Calculated properties

Q: What does r2SCAN give for nitrogen incorporated on the sulfur sublattice in tetragonal PtS (sublattice concentration 1/16)?
A: The substitution energy E_sub is 3.29 eV.

Task: estimate the PBE+D3 result for Se substituting for S in demicheleite-(I) (BiSI) in Pnma (1 in 8) (remark: doubtful: it includes the strain energy of another functional's geometry).
Answer: substitution energy E_sub 0.11 eV

Q: What does PBEsol give for Nb substituting for Zr in Ba2ZrSnO6 in P4/mmm (1 in 4)?
A: The substitution energy E_sub is 2.34 eV.

Q: What does LDA give for aluminum incorporated on the silicon sublattice in tetragonal SnSi4Ge5 in I-4 (sublattice concentration 1/12)?
A: The substitution energy E_sub is 0.36 eV.